r²SCAN+rVV10 with HSE06 band edges predicts that HgI2 on GaSe has an Ec(top layer) - Ec(bottom layer) of -0.518 eV.
r²SCAN+rVV10 with HSE06 band edges predicts that a PtSeS/In2Se3-tet heterobilayer has an Ec(top layer) - Ec(bottom layer) of -0.558 eV.
r²SCAN+rVV10 with HSE06 band edges gives a Mo0.25W0.75S2/tungsten ditelluride heterobilayer an Ec(top layer) - Ec(bottom layer) of -0.280 eV.
r²SCAN+rVV10 with HSE06 band edges predicts that ZrSSe on Mo0.5W0.5Se2 has an Ec(top layer) - Ec(bottom layer) of -1.213 eV.